DFT results

With PBEsol, we obtain for ZnMg2O3 (space group I4/mmm) (under biaxial strain of +2.25% in the (001) plane) a strain normal to the (001) plane of -1.675 %.
With PBEsol, we obtain for rutile germanium dioxide (under biaxial strain of +1% in the (001) plane) a strain normal to the (001) plane of -0.597 %.